Simulation summary

compound & space group & case & method & result \\
\hline
Nb₂VIr & Ama2 & - & HSE06 & mean atomic volume 15.7 A^3/atom \\
Pd₄Te & P4̄2₁c & - & PET-MAD-S 1.6 (machine-learned potential) & bulk modulus B0 137 GPa \\
CaAgSeBr & R-3m & on the lattice of CaAgSeI & LDA & frequency of the lowest Γ-point optical mode (negative values denote imaginary frequencies) 30.80 cm-1 \\
VCo₃Al₂ & P4/mmm & +1.2% [001] uniaxial strain & HSE06 & calculated band gap Eg 0.00 eV \\